Relaxed structures from a DFT study of these cases:
- the reaction Zr(dmae)* + F* + Hdmae(g) → Zr(dmae)2* + HF(g) (dmae = 2-dimethylaminoethoxide) at the added Zr atom (originally bonded to 6 F) on β-ZrF4(100) with one added ZrF4 unit
- the reaction Zr(dmae)2* + 2 F* → ZrF2(dmae)2(g) (dmae = 2-dimethylaminoethoxide) at the added Zr atom (originally bonded to 6 F) on β-ZrF4(100) with one added ZrF4 unit
- the reaction Zr* + 4 F* → ZrF4(g) at the added Zr atom (originally bonded to 6 F) on β-ZrF4(100) with one added ZrF4 unit
- the reaction Zr* + 4 F* + 2 Hdmae(g) → ZrF2(dmae)2(g) + 2 HF(g) (dmae = 2-dimethylaminoethoxide) at the added Zr atom (originally bonded to 6 F) on β-ZrF4(100) with one added ZrF4 unit
- the etch reaction ZrF4(s) + 2 Hdmae(g) → ZrF2(dmae)2(g) + 2 HF(g) (dmae = 2-dimethylaminoethoxide) of bulk ZrF4 (C2/c)
- the added Zr atom (originally bonded to 6 F) carrying 1 dmae (the surface has 1 F fewer; dmae = 2-dimethylaminoethoxide) on β-ZrF4(100) with one added ZrF4 unit
- the added Zr atom (originally bonded to 6 F) carrying 2 dmae (the surface has 2 F fewer; dmae = 2-dimethylaminoethoxide) on β-ZrF4(100) with one added ZrF4 unit

They can include metastable forms and reference structures, such as a clean host or a free molecule. Learned potentials proposed many of the starting structures, and made any amorphous part.

A slab (C8F130H20N2O2Zr33), relaxed in r2SCAN+rVV10 with the first 54 atoms held:
195
Lattice="12.5928 0 0 3.1541 12.1914 0 0 0 35" pbc="T T F"
F 8.293 0.229 6.013
F 3.203 1.425 6
F 3.574 6.325 6.014
F 11.076 7.521 6
F 10.513 4.226 6.604
F 6.764 6.041 6.618
F 5.794 10.322 6.604
F 14.638 12.137 6.617
F 1.495 4.386 6.896
F 9.369 10.482 6.896
F 5.878 0.895 7.079
F 13.751 6.991 7.079
F 4.005 3.724 7.285
F 11.879 9.819 7.285
Zr 4.113 1.719 7.613
Zr 2.83 5.574 7.57
Zr 11.987 7.815 7.613
Zr 10.704 11.67 7.57
F 10.845 2.102 8.087
F 6.126 8.197 8.088
F 8.74 5.354 8.188
F 4.021 11.45 8.188
F 11.486 5.972 8.32
F 6.767 12.068 8.32
F 4.787 5.819 8.4
F 12.66 11.915 8.4
Zr 11.532 0.152 8.48
Zr 10.416 4.125 8.471
Zr 6.812 6.248 8.48
Zr 5.697 10.221 8.471
F 7.436 0.999 9.049
F 2.662 2.151 9
F 2.717 7.094 9.049
F 10.536 8.247 9.001
F 0.376 1.393 9.327
F 5.309 2.244 9.284
F 8.855 3.015 9.265
F 12.305 3.808 9.312
F 6.688 4.335 9.289
F 8.249 7.488 9.327
F 13.182 8.34 9.285
F 4.135 9.111 9.265
F 7.586 9.904 9.312
F 14.561 10.431 9.289
F 2.225 4.56 9.396
F 10.1 10.656 9.396
F 10.72 0.757 10.428
Zr 7.088 2.545 10.386
Zr 1.327 2.974 10.4
F 10.132 5.055 10.414
F 6.001 6.853 10.428
Zr 2.369 8.641 10.386
Zr 9.201 9.069 10.4
F 5.413 11.15 10.414
F 14.074 7.048 11.439
F 3.311 10.162 11.435
F 6.225 0.966 11.467
F 1.838 1.2 11.45
F 8.646 1.639 11.481
F 3.092 3.351 11.489
F 5.617 3.493 11.535
F 8.031 4.049 11.468
F 13.394 4.649 11.538
F 9.699 7.286 11.463
F 3.919 7.743 11.497
F 10.977 9.416 11.476
F 12.282 2.465 11.564
F 7.559 8.554 11.559
F 13.506 9.559 11.573
F 8.665 10.732 11.552
Zr 4.661 11.49 12.335
F 12.218 0.113 12.353
Zr 10.601 1.464 12.366
F 10.293 3.486 12.386
Zr 9.382 5.389 12.358
F 7.491 6.185 12.367
Zr 5.896 7.56 12.367
F 5.573 9.584 12.389
F 5.091 5.685 12.766
F 11.389 5.681 12.798
F 6.665 11.782 12.763
F 12.986 11.773 12.759
F 4.618 1.786 13.129
Zr 13.408 5.991 13.15
F 10.571 11.292 13.051
Zr 4.308 3.805 13.157
F 2.689 5.168 13.153
F 12.463 7.875 13.185
Zr 12.157 9.913 13.166
Zr 8.673 12.079 13.178
F 2.209 7.379 13.934
F 1.494 0.639 13.978
F 9.256 1.778 13.965
F 2.661 2.805 14.027
F 6.25 3.612 14.038
F 13.074 4.037 14.017
F 8.643 4.324 14.031
F 9.364 6.738 14.002
F 4.609 7.891 13.983
F 10.496 8.96 14.028
F 3.836 10.417 13.959
F 6.862 1.179 14.105
F 11.788 1.871 14.086
F 7.117 7.956 14.075
F 14.046 9.726 14.119
F 8.387 10.199 14.099
F 4.708 0.235 15.105
Zr 0.972 2.324 15.124
F 4.171 4.531 15.092
F 12.824 6.26 15.12
Zr 3.118 8.82 15.11
F 11.968 10.75 15.071
Zr 7.826 2.731 15.156
Zr 8.846 8.407 15.182
F 4.931 9.438 15.995
F 9.659 3.126 16.117
F 3.59 7.011 16.149
F 0.186 0.687 16.203
F 6 2.285 16.248
F 1.904 3.922 16.202
F 10.599 7.563 16.17
F 14.013 8.28 16.247
F 8.217 1.005 16.283
F 2.562 1.449 16.282
F 8.213 6.826 16.41
F 7.37 9.171 16.381
F 9.765 9.901 16.361
F 15.245 10.39 16.412
F 12.206 3.069 16.509
F 7.519 4.262 16.488
Zr 4.476 1.132 17.043
Zr 3.396 5.126 17.021
F 5.452 5.426 17.036
Zr 12.429 7.206 17.035
Zr 11.226 11.237 17.049
F 13.271 11.816 17.114
F 11.475 5.382 17.187
F 9.323 12.134 17.27
F 14.143 6.04 17.441
F 12.054 9.308 17.358
F 6.735 11.438 17.364
F 3.989 3.167 17.454
Zr 15.159 11.838 17.849
Zr 5.84 9.59 17.899
Zr 10.703 3.526 17.95
Zr 7.277 5.742 17.985
F 6.165 7.53 17.965
F 4.011 8.889 18.177
F 9.221 5.047 18.256
F 4.478 11.367 18.281
F 11.683 1.538 18.439
F 9.276 2.466 18.677
F 4.517 1.114 18.945
F 3.62 5.411 18.889
F 12.303 7.224 18.924
F 7.807 9.404 18.895
O 11.25 11.473 18.917
F 6.639 4.43 19.199
H 10.167 8.956 19.178
F 11.639 4.007 19.529
F 14.557 11.038 19.471
F 7.817 6.88 19.641
H 8.872 11.207 19.68
O 5.724 9.49 20.005
H 7.462 0.788 20.133
C 10.528 8.954 20.205
H 11.56 9.309 20.208
C 10.808 11.903 20.18
H 3.676 9.724 20.273
H 4.276 7.36 20.382
H 10.512 7.936 20.595
C 9.516 11.197 20.559
H 5.737 5.741 20.832
C 4.557 9.416 20.83
Zr 7.559 8.707 20.881
H 11.609 11.737 20.908
N 9.651 9.796 21.046
C 4.427 7.98 21.268
H 9.006 11.754 21.346
H 4.708 10.099 21.671
C 5.806 6.076 21.862
N 5.685 7.548 21.932
H 3.571 7.832 21.937
F 8.447 7.509 22.125
F 7.183 10.085 22.183
H 6.766 5.776 22.276
H 4.995 5.609 22.431
C 10.166 9.794 22.43
H 11.146 10.279 22.473
H 10.26 8.768 22.773
H 9.464 10.325 23.07
C 5.669 7.937 23.358
H 5.512 9.008 23.455
H 6.628 7.681 23.805
H 4.869 7.396 23.875

A slab (C8F130H20N2O2Zr33), relaxed in r2SCAN+rVV10 with the first 54 atoms held:
195
Lattice="12.5928 0 0 3.1541 12.1914 0 0 0 35" pbc="T T F"
F 8.293 0.229 6.013
F 3.203 1.425 6
F 3.574 6.325 6.014
F 11.076 7.521 6
F 10.513 4.226 6.604
F 6.764 6.041 6.618
F 5.794 10.322 6.604
F 14.638 12.137 6.617
F 1.495 4.386 6.896
F 9.369 10.482 6.896
F 5.878 0.895 7.079
F 13.751 6.991 7.079
F 4.005 3.724 7.285
F 11.879 9.819 7.285
Zr 4.113 1.719 7.613
Zr 2.83 5.574 7.57
Zr 11.987 7.815 7.613
Zr 10.704 11.67 7.57
F 10.845 2.102 8.087
F 6.126 8.197 8.088
F 8.74 5.354 8.188
F 4.021 11.45 8.188
F 11.486 5.972 8.32
F 6.767 12.068 8.32
F 4.787 5.819 8.4
F 12.66 11.915 8.4
Zr 11.532 0.152 8.48
Zr 10.416 4.125 8.471
Zr 6.812 6.248 8.48
Zr 5.697 10.221 8.471
F 7.436 0.999 9.049
F 2.662 2.151 9
F 2.717 7.094 9.049
F 10.536 8.247 9.001
F 0.376 1.393 9.327
F 5.309 2.244 9.284
F 8.855 3.015 9.265
F 12.305 3.808 9.312
F 6.688 4.335 9.289
F 8.249 7.488 9.327
F 13.182 8.34 9.285
F 4.135 9.111 9.265
F 7.586 9.904 9.312
F 14.561 10.431 9.289
F 2.225 4.56 9.396
F 10.1 10.656 9.396
F 10.72 0.757 10.428
Zr 7.088 2.545 10.386
Zr 1.327 2.974 10.4
F 10.132 5.055 10.414
F 6.001 6.853 10.428
Zr 2.369 8.641 10.386
Zr 9.201 9.069 10.4
F 5.413 11.15 10.414
F 3.123 3.39 11.449
F 14.098 7.024 11.409
F 3.33 10.187 11.358
F 6.187 0.985 11.471
F 1.84 1.211 11.467
F 8.634 1.621 11.48
F 5.619 3.489 11.542
F 8.035 4.041 11.468
F 9.688 7.285 11.46
F 3.934 7.764 11.53
F 10.974 9.404 11.471
F 8.64 10.74 11.523
F 12.277 2.477 11.566
F 13.442 4.633 11.579
F 7.542 8.556 11.561
F 13.547 9.564 11.614
F 12.217 0.125 12.311
Zr 4.643 11.47 12.34
Zr 10.595 1.462 12.352
F 10.286 3.476 12.38
Zr 9.392 5.386 12.35
F 7.493 6.179 12.366
Zr 5.895 7.556 12.387
F 5.572 9.589 12.454
F 5.087 5.683 12.816
F 11.402 5.667 12.774
F 6.657 11.793 12.766
F 13.009 11.776 12.774
F 10.568 11.297 12.972
Zr 4.286 3.791 13.145
F 12.43 7.863 13.088
F 4.598 1.788 13.21
Zr 13.422 6.034 13.152
Zr 12.164 9.928 13.18
Zr 8.671 12.065 13.162
F 2.701 5.206 13.258
F 2.491 2.796 13.818
F 3.605 10.312 13.82
F 2.212 7.518 13.857
F 1.435 0.542 14.013
F 9.253 1.778 13.964
F 6.274 3.619 14.002
F 8.66 4.336 14.027
F 9.41 6.746 13.983
F 8.432 10.151 14.035
F 6.869 1.167 14.089
F 11.773 1.829 14.092
F 13 4.096 14.064
F 4.67 7.893 14.079
F 7.151 7.928 14.077
F 10.56 8.967 14.071
F 13.85 9.678 14.302
F 11.84 10.908 15.048
F 4.779 0.148 15.109
Zr 0.946 2.334 15.069
Zr 7.808 2.726 15.123
F 4.133 4.217 15.138
F 12.871 6.354 15.121
Zr 8.891 8.396 15.151
Zr 3.161 8.812 15.205
F 5.045 9.845 15.697
F 3.45 6.699 15.876
F 2.679 1.519 16.064
F 9.618 3.136 16.112
F 5.955 2.3 16.228
F 1.837 3.87 16.206
F 10.628 7.568 16.171
F 0.349 0.753 16.334
F 8.15 1.051 16.33
F 7.396 9.227 16.305
F 15.168 10.547 16.277
F 7.488 4.278 16.439
F 8.264 6.841 16.381
F 14.108 8.253 16.386
F 9.751 9.881 16.387
F 12.129 3.062 16.461
Zr 4.46 1.127 17.01
Zr 3.338 5.04 17.022
F 5.389 5.325 17.014
Zr 11.183 11.252 17.045
Zr 12.447 7.225 17.054
F 13.214 11.896 17.13
F 11.469 5.408 17.188
F 3.884 8.668 17.312
F 12.088 9.347 17.285
F 6.596 11.486 17.263
F 9.28 12.118 17.292
F 14.093 5.972 17.49
F 3.918 3.116 17.565
F 6.124 7.524 17.598
Zr 5.782 9.583 17.611
Zr 15.098 11.879 17.81
Zr 10.675 3.556 17.927
Zr 7.224 5.75 17.896
F 9.171 5.07 18.222
F 4.348 11.102 18.238
F 11.653 1.564 18.447
F 9.257 2.501 18.678
F 7.533 9.603 18.847
F 4.428 1.036 18.916
F 3.598 5.476 18.869
F 12.285 7.299 18.942
O 11.183 11.404 18.932
H 9.936 8.937 19.109
F 6.609 4.568 19.248
F 14.533 11.047 19.435
F 11.611 4.038 19.509
F 7.698 7.034 19.454
O 5.361 9.016 19.629
H 8.759 11.236 19.595
H 3.808 7.649 19.678
H 3.324 9.34 19.865
C 4.083 8.605 20.129
H 7.434 0.703 20.187
C 10.255 8.897 20.151
H 11.297 9.214 20.205
C 10.711 11.807 20.194
H 10.183 7.872 20.514
C 9.359 11.175 20.499
H 5.114 6.232 20.555
Zr 7.217 8.74 20.766
H 11.47 11.565 20.946
N 9.378 9.761 20.972
H 8.846 11.756 21.267
C 5.314 6.341 21.618
C 4.199 8.513 21.63
H 6.251 5.839 21.855
F 6.782 10.258 21.873
F 8.104 7.524 21.99
N 5.422 7.767 21.995
H 3.311 8.031 22.058
H 4.297 9.514 22.055
H 4.493 5.867 22.167
C 9.839 9.723 22.374
H 10.825 10.187 22.466
H 9.901 8.69 22.704
H 9.126 10.262 22.997
C 5.64 7.869 23.449
H 6.537 7.315 23.714
H 5.767 8.916 23.72
H 4.78 7.453 23.985

A slab (C8F130H20N2O2Zr33), relaxed in r2SCAN+rVV10 with the first 54 atoms held:
195
Lattice="12.5928 0 0 3.1541 12.1914 0 0 0 35" pbc="T T F"
F 8.293 0.229 6.013
F 3.203 1.425 6
F 3.574 6.325 6.014
F 11.076 7.521 6
F 10.513 4.226 6.604
F 6.764 6.041 6.618
F 5.794 10.322 6.604
F 14.638 12.137 6.617
F 1.495 4.386 6.896
F 9.369 10.482 6.896
F 5.878 0.895 7.079
F 13.751 6.991 7.079
F 4.005 3.724 7.285
F 11.879 9.819 7.285
Zr 4.113 1.719 7.613
Zr 2.83 5.574 7.57
Zr 11.987 7.815 7.613
Zr 10.704 11.67 7.57
F 10.845 2.102 8.087
F 6.126 8.197 8.088
F 8.74 5.354 8.188
F 4.021 11.45 8.188
F 11.486 5.972 8.32
F 6.767 12.068 8.32
F 4.787 5.819 8.4
F 12.66 11.915 8.4
Zr 11.532 0.152 8.48
Zr 10.416 4.125 8.471
Zr 6.812 6.248 8.48
Zr 5.697 10.221 8.471
F 7.436 0.999 9.049
F 2.662 2.151 9
F 2.717 7.094 9.049
F 10.536 8.247 9.001
F 0.376 1.393 9.327
F 5.309 2.244 9.284
F 8.855 3.015 9.265
F 12.305 3.808 9.312
F 6.688 4.335 9.289
F 8.249 7.488 9.327
F 13.182 8.34 9.285
F 4.135 9.111 9.265
F 7.586 9.904 9.312
F 14.561 10.431 9.289
F 2.225 4.56 9.396
F 10.1 10.656 9.396
F 10.72 0.757 10.428
Zr 7.088 2.545 10.386
Zr 1.327 2.974 10.4
F 10.132 5.055 10.414
F 6.001 6.853 10.428
Zr 2.369 8.641 10.386
Zr 9.201 9.069 10.4
F 5.413 11.15 10.414
F 1.847 1.193 11.446
F 14.057 7.053 11.435
F 6.264 0.958 11.457
F 8.66 1.648 11.481
F 3.066 3.366 11.515
F 5.611 3.525 11.513
F 8.033 4.052 11.458
F 13.387 4.657 11.524
F 9.693 7.29 11.461
F 3.915 7.735 11.508
F 7.548 8.553 11.544
F 10.995 9.412 11.454
F 3.307 10.147 11.473
F 12.296 2.454 11.576
F 13.497 9.559 11.562
F 8.682 10.716 11.573
Zr 9.38 5.382 12.347
Zr 4.671 11.491 12.336
F 12.229 0.104 12.363
Zr 10.6 1.466 12.376
F 10.312 3.487 12.377
F 7.48 6.182 12.37
Zr 5.897 7.558 12.367
F 5.561 9.577 12.38
F 6.672 11.759 12.741
F 5.073 5.701 12.785
F 11.392 5.689 12.792
F 13 11.777 12.776
F 4.612 1.793 12.999
F 10.601 11.326 13.025
Zr 13.405 5.975 13.144
Zr 12.146 9.92 13.147
Zr 4.32 3.803 13.17
F 2.676 5.142 13.205
F 12.48 7.886 13.244
Zr 8.679 12.104 13.18
F 2.24 7.391 13.865
F 10.449 8.968 13.941
F 1.515 0.652 13.973
F 9.238 1.796 13.966
F 6.25 3.574 14.002
F 13.089 3.962 13.971
F 8.652 4.315 13.996
F 9.36 6.716 13.978
F 4.644 7.922 14.033
F 7.15 8.009 14.042
F 11.773 1.829 14.111
F 2.737 2.779 14.117
F 14.087 9.775 14.061
F 3.928 10.429 14.055
F 6.828 1.156 14.19
F 8.447 10.309 14.178
F 4.525 0.406 15.012
Zr 0.973 2.298 15.132
F 4.226 4.554 15.123
F 12.884 6.179 15.106
Zr 3.071 8.816 15.064
F 11.956 10.692 15.085
Zr 7.839 2.774 15.2
Zr 8.879 8.373 15.164
F 10.682 7.513 16.015
F 13.941 8.26 16.124
F 0.18 0.603 16.206
F 9.641 3.18 16.152
F 1.869 3.949 16.181
F 3.525 7.021 16.173
F 7.365 9.341 16.242
F 8.265 1.028 16.323
F 6.047 2.372 16.289
F 7.475 4.436 16.329
F 4.726 9.27 16.308
F 2.492 1.481 16.374
F 8.264 6.906 16.427
F 9.793 9.758 16.428
F 12.199 3.01 16.518
F 15.128 10.322 16.471
F 9.272 12.088 16.876
Zr 4.501 1.206 16.975
Zr 3.35 5.122 17.023
Zr 12.411 7.2 17.025
Zr 11.172 11.226 17.044
F 11.496 5.365 17.184
F 5.353 5.455 17.285
F 6.704 11.544 17.314
F 3.972 3.168 17.443
F 14.119 6.086 17.428
F 12.075 9.302 17.361
F 13.208 11.803 17.359
F 6.244 7.654 17.704
Zr 6.083 9.664 17.821
Zr 15.157 11.803 17.884
Zr 10.738 3.5 17.985
Zr 7.282 5.718 18.117
F 4.446 11.022 18.241
F 9.253 4.941 18.264
F 11.863 1.495 18.507
F 9.425 2.305 18.681
F 4.737 1.062 18.85
F 6.902 4.007 18.875
F 3.326 5.224 18.923
F 12.291 7.238 18.915
O 10.806 11.276 18.883
F 7.728 9.626 18.997
F 8.426 7.206 19.108
H 10.16 8.905 19.182
F 14.703 10.935 19.515
F 11.663 4.021 19.558
F 5.482 9.019 19.633
O 6.38 6.311 19.951
C 10.455 9.334 20.139
C 10.224 10.837 20.091
H 9.166 11.107 20.09
H 11.532 9.167 20.249
H 5.04 4.774 20.315
H 10.354 6.724 20.375
H 3.952 6.967 20.55
Zr 7.316 8.119 20.738
C 5.535 5.585 20.844
H 10.721 11.355 20.914
N 9.74 8.579 21.196
H 3.939 9.137 21.169
C 10.438 7.271 21.31
C 4.523 6.564 21.386
H 11.499 7.441 21.511
H 6.159 5.157 21.635
F 7.126 9.758 21.749
H 3.821 6.072 22.071
H 9.996 6.694 22.115
N 5.206 7.695 22.064
F 7.86 6.935 22.154
C 4.291 8.851 22.154
C 9.866 9.268 22.496
H 9.354 10.226 22.467
H 4.825 9.689 22.599
H 10.923 9.415 22.745
H 3.429 8.595 22.781
H 9.402 8.649 23.262
C 5.551 7.316 23.448
H 6.125 6.397 23.463
H 6.151 8.108 23.896
H 4.633 7.186 24.033

A slab (C8F130H20N2O2Zr33), relaxed in r2SCAN+rVV10 with the first 54 atoms held:
195
Lattice="12.5928 0 0 3.1541 12.1914 0 0 0 35" pbc="T T F"
F 8.293 0.229 6.013
F 3.203 1.425 6
F 3.574 6.325 6.014
F 11.076 7.521 6
F 10.513 4.226 6.604
F 6.764 6.041 6.618
F 5.794 10.322 6.604
F 14.638 12.137 6.617
F 1.495 4.386 6.896
F 9.369 10.482 6.896
F 5.878 0.895 7.079
F 13.751 6.991 7.079
F 4.005 3.724 7.285
F 11.879 9.819 7.285
Zr 4.113 1.719 7.613
Zr 2.83 5.574 7.57
Zr 11.987 7.815 7.613
Zr 10.704 11.67 7.57
F 10.845 2.102 8.087
F 6.126 8.197 8.088
F 8.74 5.354 8.188
F 4.021 11.45 8.188
F 11.486 5.972 8.32
F 6.767 12.068 8.32
F 4.787 5.819 8.4
F 12.66 11.915 8.4
Zr 11.532 0.152 8.48
Zr 10.416 4.125 8.471
Zr 6.812 6.248 8.48
Zr 5.697 10.221 8.471
F 7.436 0.999 9.049
F 2.662 2.151 9
F 2.717 7.094 9.049
F 10.536 8.247 9.001
F 0.376 1.393 9.327
F 5.309 2.244 9.284
F 8.855 3.015 9.265
F 12.305 3.808 9.312
F 6.688 4.335 9.289
F 8.249 7.488 9.327
F 13.182 8.34 9.285
F 4.135 9.111 9.265
F 7.586 9.904 9.312
F 14.561 10.431 9.289
F 2.225 4.56 9.396
F 10.1 10.656 9.396
F 10.72 0.757 10.428
Zr 7.088 2.545 10.386
Zr 1.327 2.974 10.4
F 10.132 5.055 10.414
F 6.001 6.853 10.428
Zr 2.369 8.641 10.386
Zr 9.201 9.069 10.4
F 5.413 11.15 10.414
F 1.848 1.192 11.446
F 14.06 7.052 11.435
F 6.263 0.958 11.459
F 8.659 1.648 11.481
F 3.065 3.367 11.515
F 5.609 3.525 11.51
F 8.032 4.051 11.458
F 13.388 4.657 11.525
F 9.693 7.291 11.461
F 3.915 7.735 11.508
F 7.548 8.553 11.544
F 10.992 9.413 11.457
F 3.307 10.145 11.475
F 12.298 2.453 11.577
F 13.497 9.56 11.56
F 8.681 10.716 11.574
Zr 9.381 5.382 12.347
Zr 4.671 11.489 12.336
F 12.229 0.102 12.364
Zr 10.599 1.466 12.375
F 10.313 3.487 12.372
F 7.481 6.182 12.37
Zr 5.897 7.558 12.366
F 5.561 9.577 12.38
F 6.672 11.759 12.741
F 5.073 5.701 12.787
F 11.392 5.689 12.79
F 12.998 11.777 12.774
F 4.614 1.793 13.002
F 10.598 11.322 13.03
Zr 13.405 5.976 13.144
Zr 12.147 9.919 13.148
Zr 4.321 3.803 13.17
F 2.677 5.142 13.21
F 12.48 7.887 13.236
Zr 8.679 12.103 13.182
F 2.238 7.39 13.87
F 1.516 0.651 13.972
F 9.24 1.798 13.968
F 6.255 3.575 13.992
F 13.088 3.966 13.973
F 8.659 4.315 13.994
F 9.359 6.718 13.981
F 4.644 7.922 14.034
F 7.148 8.006 14.041
F 10.455 8.967 13.954
F 11.773 1.83 14.109
F 2.736 2.779 14.113
F 14.091 9.773 14.06
F 3.936 10.427 14.061
F 6.829 1.156 14.19
F 8.441 10.303 14.178
F 4.527 0.402 15.013
Zr 0.973 2.297 15.129
F 4.235 4.546 15.129
F 12.867 6.189 15.1
Zr 3.075 8.815 15.068
F 11.963 10.698 15.082
Zr 7.837 2.779 15.198
Zr 8.874 8.373 15.168
F 10.663 7.511 16.034
F 13.944 8.264 16.128
F 0.181 0.605 16.203
F 9.634 3.187 16.161
F 1.87 3.945 16.175
F 3.528 7.01 16.166
F 8.264 1.037 16.324
F 6.041 2.379 16.282
F 7.467 4.454 16.305
F 4.722 9.249 16.333
F 7.351 9.32 16.251
F 2.494 1.481 16.371
F 8.246 6.908 16.436
F 9.786 9.769 16.423
F 12.198 3.011 16.512
F 15.134 10.327 16.466
F 9.274 12.097 16.88
Zr 4.501 1.208 16.976
Zr 3.345 5.119 17.021
Zr 12.408 7.204 17.022
Zr 11.174 11.232 17.038
F 11.502 5.365 17.186
F 5.343 5.455 17.329
F 6.707 11.541 17.313
F 13.211 11.81 17.347
F 14.11 6.084 17.402
F 12.071 9.306 17.353
F 3.967 3.169 17.452
F 6.238 7.643 17.778
Zr 6.086 9.667 17.841
Zr 15.159 11.804 17.883
Zr 10.747 3.499 17.986
Zr 7.296 5.705 18.119
F 4.447 11.028 18.243
F 9.266 4.947 18.264
F 11.87 1.499 18.505
F 9.436 2.309 18.693
F 6.934 3.958 18.807
F 4.734 1.063 18.852
F 3.269 5.23 18.922
F 12.302 7.243 18.914
O 10.815 11.286 18.877
F 7.742 9.621 18.985
F 8.428 7.207 19.115
H 10.152 8.915 19.168
F 14.69 10.935 19.507
F 11.67 4.024 19.56
F 5.5 9.055 19.665
O 6.48 6.2 20.03
C 10.452 9.342 20.126
C 10.226 10.846 20.081
H 9.168 11.119 20.076
H 11.529 9.172 20.233
H 4.733 5.148 20.306
H 10.368 6.743 20.369
H 3.89 7.276 20.393
Zr 7.311 8.097 20.748
C 5.656 5.348 20.84
H 10.722 11.359 20.907
H 6.171 4.398 20.991
N 9.737 8.594 21.186
C 10.433 7.286 21.308
H 3.793 8.819 21.259
C 3.935 7.747 21.372
H 11.491 7.455 21.528
F 7.08 9.762 21.699
H 3.13 7.339 21.996
N 5.238 7.477 22.012
H 9.98 6.707 22.105
C 5.393 6.014 22.181
F 7.875 7.103 22.305
H 9.334 10.244 22.445
C 9.864 9.296 22.479
H 4.482 5.591 22.625
H 10.922 9.466 22.713
H 6.218 5.849 22.866
H 5.136 9.202 23.2
C 5.254 8.129 23.332
H 9.42 8.677 23.255
H 6.206 7.933 23.821
H 4.438 7.745 23.956
